Computed values

Within ωB97X-D3(BJ), the GaH₂(CH₃) + SiH₄ → GaH₃ + SiH₃CH₃ ligand-exchange transition state in the gas phase (singlet pathway) is found to have a magnitude of the imaginary wavenumber of 429 cm^-1, a d(Ga–Si) of the additional bond between the reactants of 2.61 Å, a Mayer bond order of the additional Ga–Si bond between the two reactants of 0.34 and a total Hirshfeld charge of the reactant 1 fragment of 0.02 e.
the SnH(CH₃)₃ + SiH₄ → SnH₂(CH₃)₂ + SiH₃CH₃ ligand-exchange transition state in the gas phase (singlet pathway) was studied in ωB97X-D3(BJ), where its magnitude of the imaginary wavenumber equals 438 cm^-1, its d(Sn–Si) of the additional bond between the reactants equals 2.89 Å, its Mayer bond order of the additional Sn–Si bond between the two reactants equals 0.30 and its total Hirshfeld charge of the reactant 1 fragment equals 0.11 e.
Within ωB97X-D3(BJ), the transition state of the gas-phase ligand exchange Co(acac)2 + SiH2I2 → Co(acac)I + SiH2IOC(CH3)(CHC(CH3)(O)) (quartet path, step 2 of 2; acac: acetylacetonate) is found to have a magnitude of the imaginary wavenumber of 29 cm^-1, a total Hirshfeld charge of the reactant 1 fragment of 0.18 e and an excess of spin-up over spin-down electrons on the first reactant's atoms of 2.92.
Within ωB97X-D3(BJ), the NbBr₅ + SiH₂Cl₂ → Nb(SiHCl₂)Br₄ + HBr silylation transition state in the gas phase (singlet pathway) is found to have a magnitude of the imaginary wavenumber of 114 cm^-1 and a total Hirshfeld charge of the reactant 1 fragment of 0.07 e.
the transition state of the gas-phase addition Nb((CH3)3CN)(N(CH3)2)3 + BCl3 → Nb(BCl2NC(CH3)3)(N(CH3)2)3Cl (singlet path, step 1 of 2) was studied in ωB97X-D3(BJ), where its magnitude of the imaginary wavenumber equals 133 cm^-1 and its total Hirshfeld charge of the reactant 1 fragment equals -0.02 e.
Within ωB97X-D3(BJ), the transition state of the gas-phase protolysis Pt(MeCp)(CH3)(NH2)2 + NH3 → Pt(MeCp)(NH2)3 + CH4 (singlet pathway) is found to have a magnitude of the imaginary wavenumber of 1558 cm^-1 and a total Hirshfeld charge of the reactant 1 fragment of -0.02 e.
the transition state of the gas-phase ligand exchange In(CH3)3 + Si(CH3)3(N(CH3)2) → In(N(CH3)2)(CH3)2 + Si(CH3)4 (singlet pathway) was studied in ωB97X-D3(BJ), where its magnitude of the imaginary wavenumber equals 237 cm^-1 and its total Hirshfeld charge of the reactant 1 fragment equals 0.04 e.
Within ωB97X-D3(BJ), the gas-phase insertion transition state [SiCl(CH₃)₃···GeH₂]‡ leading to CH₃Si(CH₃)₂GeH₂Cl (singlet pathway) is found to have a magnitude of the imaginary wavenumber of 208 cm^-1 and a total Hirshfeld charge of the reactant 1 fragment of 0.02 e.
the transition state of the gas-phase ligand exchange Ru(C2H5)Cp(CO)2 + BCl3 → RuCpCl(CO)2 + BCl2CH2CH3 (singlet pathway) was studied in ωB97X-D3(BJ), where its magnitude of the imaginary wavenumber equals 146 cm^-1 and its total Hirshfeld charge of the reactant 1 fragment equals 0.51 e.
Within ωB97X-D3(BJ), the transition state of the gas-phase ligand exchange SiH(CH3)2(N(CH3)2) + Al(CH3)3 → Si(CH3)3(N(CH3)2) + AlH(CH3)2 (singlet path) is found to have a magnitude of the imaginary wavenumber of 125 cm^-1, a d(N–Al) of the additional bond between the reactants of 1.98 Å, a Mayer bond order of the additional N–Al bond between the two reactants of 0.59, a d(Si–Al) of the additional bond between the reactants of 2.53 Å, a Mayer bond order of the additional Si–Al bond between the two reactants of 0.23 and a total Hirshfeld charge of the reactant 1 fragment of 0.00 e.
the RhCl₃ + GeH₄ → RhHCl₂ + GeH₃Cl ligand-exchange transition state in the gas phase (singlet pathway, elementary step 1 of 2) was studied in ωB97X-D3(BJ), where its magnitude of the imaginary wavenumber equals 115 cm^-1, its d(Rh–Ge) of the additional bond between the reactants equals 2.69 Å, its Mayer bond order of the additional Rh–Ge bond between the two reactants equals 0.37 and its total Hirshfeld charge of the reactant 1 fragment equals -0.15 e.
the transition state of the gas-phase reaction Mo(cyclo[CH2CHCHCHCHCHCH])(CO)2 + Si(OH)(CH3)(OSiH3)2 → MoH(cyclo[CH2CHCHCHCHCHCH])(OSi(CH3)(OSiH3)2)(CO)2 (singlet path; second reactant: a molecular model of a silanol beside a methyl; surface modeled: a low-k organosilicate) was studied in ωB97X-D3(BJ), where its magnitude of the imaginary wavenumber equals 1153 cm^-1 and its total Hirshfeld charge of the reactant 1 fragment equals 0.28 e.
the transition state of the gas-phase protolysis SiH(N(CH3)2)3 + CH3OH → SiH(N(CH3)2)2(OCH3) + HN(CH3)2 (singlet pathway) was studied in ωB97X-D3(BJ), where its magnitude of the imaginary wavenumber equals 1030 cm^-1 and its total Hirshfeld charge of the reactant 1 fragment equals 0.09 e.
Within ωB97X-D3(BJ), the transition state for the gas-phase abstraction reaction In(CH₃)₃ + NH₂ → In(CH₂)(CH₃)₂ + NH₃ (on the S = 1/2 spin surface) is found to have a magnitude of the imaginary wavenumber of 1610 cm^-1, a d(In–N) of the additional bond between the reactants of 2.21 Å, a Mayer bond order of the additional In–N bond between the two reactants of 0.56, a total Hirshfeld charge of the reactant 1 fragment of 0.14 e and an excess of spin-up over spin-down electrons on the first reactant's atoms of 0.93.
the Al(CH₃)₂Cl + TiCl₄ → Al(CH₃)Cl₂ + Ti(CH₃)Cl₃ ligand-exchange transition state in the gas phase (singlet pathway) was studied in ωB97X-D3(BJ), where its magnitude of the imaginary wavenumber equals 44 cm^-1 and its total Hirshfeld charge of the reactant 1 fragment equals 0.12 e.
Within ωB97X-D3(BJ), the transition state of the gas-phase oxidative addition MoCp2 + GeH4 → MoH(GeH3)Cp2 (singlet path) (remark: spin-contaminated) is found to have a magnitude of the imaginary wavenumber of 226 cm^-1, a total Hirshfeld charge of the reactant 1 fragment of 0.01 e and an absolute net spin density on the first-reactant fragment of 0.08.
Within ωB97X-D3(BJ), the activated complex in the gas-phase abstraction reaction of SiCl(CH₃)₃ with atomic chlorine that yields SiCl(CH₂)(CH₃)₂ and HCl (on the S = 1/2 spin surface) is found to have a magnitude of the imaginary wavenumber of 1087 cm^-1, a total Hirshfeld charge of the reactant 1 fragment of 0.18 e and an excess of spin-up over spin-down electrons on the first reactant's atoms of 0.65.
Within ωB97X-V, the transition structure for Ru(NH₂)₂Cl₄ formation from RuCl₄ and N₂H₄ by gas-phase oxidative addition (singlet pathway, elementary step 1 of 2) (remark: spin-contaminated) is found to have a magnitude of the imaginary wavenumber of 157 cm^-1, a total Hirshfeld charge of the reactant 1 fragment of -0.33 e and an absolute net spin density on the first-reactant fragment of 0.04.
the third activated complex of the reaction in which H₃PO₄ splits the hafnium–oxygen bond of Hf(OH)₂F-OHf(OH)₃ (a cluster mimicking HfO₂) in aqueous solution (3 further explicit waters, etchant at 1 mol/L, a path on which the metal first binds the new group; at this point: Hf-O breaks) was studied in B3LYP-D4/C-PCM, where its magnitude of the imaginary wavenumber equals 46 cm^-1.
Within ωB97X-D3(BJ), the gas-phase insertion transition state [Pt(CH₃)₂(CO)₂···SiCl₂]‡ leading to Pt(SiCl₂CH₃)(CH₃)(CO)₂ (singlet pathway) is found to have a magnitude of the imaginary wavenumber of 301 cm^-1 and a total Hirshfeld charge of the reactant 1 fragment of 0.09 e.